Simulation summary

formula & symmetry & case & method & remark & result \\
\hline
amorphous indium gallium oxide with an atomic In:Ga ratio of 3:1 & - & O atom (neighbours Ga at 1.89 Å (which has 4 O), In at 2.29 Å (5 O), In at 2.34 Å (5 O), In at 2.36 Å (6 O)), pristine structure from quench run 2, 1 eV line broadening, absolute energy scale set by the measured peak of ZnO & LAK with a full core hole on r2SCAN geometries & such values missed their lab check; a learned potential made the glass & O K-edge absorption onset at a cross section of 0.25 Mb 531.70 eV; E_centroid (O K-edge XAS, 528–548 eV) 538.02 eV; position of the 1st of 3 absorption peaks at the O K edge 533.4 eV; O K-edge absorption peak energy (2nd of 3 peaks) 537.4 eV; hν at O K-edge XAS peak 3 of 3 539.5 eV \\
reactant complex of the gas-phase reaction Hf(CH3O)(MeCp)2(CH3) + C6H5OH → Hf(OC6H5)(MeCp)2(CH3) + CH3OH & - & singlet; second reactant: a molecular model of a phenolic hydroxyl; surface modeled: an oxidised carbon mask, or a resist & ωB97M-V//ωB97X-D3(BJ) & not checked against measurements & enthalpy minus the summed enthalpies of the isolated reactants, all at 298 K -42.0 kJ/mol \\
NbRh & P4/mmm & r2SCAN structure & LAK + Boltzmann transport with a constant mean free path & the same calculation in r2SCAN missed its lab check; the lattice has imaginary phonons at 295 K in one or more functionals & ordinary Hall coefficient R0 at 295 K in a weak field parallel to a (negative for electron-like carriers) 0.868 ×10⁻¹⁰ m³/C; ordinary weak-field Hall coefficient at 295 K with the field along the c axis (negative for electron-like carriers) 0.467 ×10⁻¹⁰ m³/C; directional mean of the ordinary Hall coefficient for ωcτ ≪ 1 at 295 K (RH < 0 for electrons) 0.734 ×10⁻¹⁰ m³/C \\
amorphous Ga-Zn oxide (Ga:Zn = 1:2) & - & O atom (bonded to 4 Zn at 1.85 to 2.02 Å), defect-free, quenched sample 1 & r2SCAN meta-GGA & such values missed their lab check; a learned potential made the glass & ¹⁷O quadrupolar coupling constant C_Q 2.12 MHz; electric field gradient asymmetry parameter 0.53 \\
Cu(111) (clean surface) & - & Hf(NO3)4 adsorbed on a full inhibitor layer of acetylacetone (enol) (bound by Hacac → C5H7O2* + ½ H2; 2.7 per nm²), 1.48 nm² periodic slab, gas held at 10 Pa & transition-state theory on r2SCAN+rVV10 & not checked against measurements; the inhibitors move aside, over an unknown barrier; with estimated vibrations & log10 of the equilibrium fractional coverage by the intact molecule at 250 °C, ignoring reactions 0.0 \\
a Si dangling bond (backed by two C and one N) near the interface of nitrided SiO2 on 4H-SiC(11-20) & - & 0.6 Å into the 4H-SiC from interface 1, total charge 0, reaction: Si-H + HF → Si-F + H2 & HSE06 hybrid DFT & one path at one site in one model; an end point may not be fully relaxed; not checked against measurements & EIS − [E(neutral passivated site) + E(HF, gas)] 0.26 eV; transition-state energy ETS referenced to the isolated neutral passivated dangling bond and HF(g) 1.55 eV; E(separated products) − E(separated reactants) -1.22 eV \\
Mn substituting for Si at the (011) twin boundary in C54 TiSi2 & - & 0.88 solute atoms per nm², with a the shortest axis and c the longest & LDA + Landauer transport & the same calculation in r2SCAN missed its lab check on pure metals' clean boundaries; what a magnetic solute adds depends strongly on the functional; the functionals differ on the solute's moment; may not be converged & specific resistance, ↑ spin channel only 2.31 fΩ m²; specific resistance of the spin-down channel 2.01 fΩ m² \\
surface reaction BHN(C(CH3)(NCH(CH3)2))(CH(CH3)2)(ads) → iPr-amd(ads) + BH(ads) on Co(0001) & - & iPr-amd: N,N'-diisopropylacetamidinate & optB88-vdW//rev-vdW-DF2 & not checked against measurements & ΔE_rxn (species adsorbed separately) 0.66 eV \\
initially bare NiAl(110), after adsorbing 8.7 Br per nm² & - & 0.92 nm² cell & r2SCAN+rVV10 & - & N_broken (back bonds, per cell) 0.0 \\
T-phase (P42/nmc) HfO2 (001) film with 4 layers of metal ions and vacuum on both sides & - & Miller indices referred to a 3.6 × 3.6 × 5.2 Å cell, 2 H2O adsorbed per 25 Å² surface cell on each side & LDA on r2SCAN+rVV10 geometries & not checked against measurements; the film left that phase as it relaxed, and what it became depends on the search; sensitive to the arrangement of H & magnitude of the vacuum-level step across the film 0.00 eV \\
elemental silicon-I & - & substitutional Te, overall spin moment 1 μB when the defect charge is +1, 0 μB when it is 0 & r2SCAN meta-GGA & such values missed their lab check & free-to-bound emission linewidth at 0 K (electron capture in charge state +1) 0.05 eV; 0 K emission peak width (FWHM) for capture of a VBM hole by the 0 charge state 0.05 eV \\
InGaZnO4 in the amorphous phase & - & In atom (bonded to 5 O; to 6 O without the defect; 2.22 Å from the defect) at an O vacancy (charge +2; the missing O was bonded to 3 In and 1 Ga; nearest metals In at 2.2 Å, Ga at 2.2 Å, In at 2.4 Å, In at 2.9 Å and Zn at 3.5 Å) & r2SCAN meta-GGA & not checked against measurements; a learned potential made the glass; without the cell's charged background, about 0.2 eV higher per unit of positive charge; with the core hole its sign may differ & In 1s XPS binding energy shift (initial-state approximation) referenced to the mean of all In sites in the defect-free film 0.00 eV; initial-state In 1s core-level binding energy shift relative to the same atom in the defect-free structure 0.30 eV \\
L12 TaRh3 & Pm-3m & - & RPBE & not checked against measurements & electron-phonon coupling constant λ 0.240; transport e-ph coupling strength λtr 0.244; ωln (log-averaged phonon frequency) 19.5 meV \\
second transition state in the aqueous cleavage of the Si-N bond of Si(NH2)2(OH)-NHSiH3 (a cluster model of silicon nitride) by water (helped by acetic acid) & - & 3 further explicit waters, etchant at 1 mol/L, associative path; at this point: H transfer & B3LYP-D4/C-PCM & - & Si–N distance to the leaving group 1.736 Å; imaginary frequency magnitude 654 cm^-1 \\
dried amorphous SiO2, with strained, exposed Si and 1.4 free OH per nm² & - & O atom (in CO2; bonded to C, and to Si of the surface) of reacted CO2 (inserted into a surface Si-O bond), coverage 0.69 per nm² & r2SCAN ΔSCF on r2SCAN+rVV10 geometries & its lab check passed, but had no case like this; one small patch, and a learned potential made the glass; the surface is metastable, as it has a lower form; other products may be lower & binding energy Eb of the oxygen 1s level with respect to the vacuum level of the surface without adsorbates (calibrated to one measured line) 539.00 eV; ΔEB(O 1s) relative to the substrate line 0.83 eV; initial-state contribution to the O 1s core-level shift relative to the substrate peak 0.61 eV; O 1s final-state shift vs. the substrate line 0.22 eV \\
MeCpH adsorbed on Rh(111) & - & MeCpH: 1-methylcyclopentadiene & rev-vdW-DF2 & this method missed its lab check & adsorption energy E_ads (negative = bound) -2.37 eV; formation energy w.r.t. CH4(g) + H2(g) 4.10 eV \\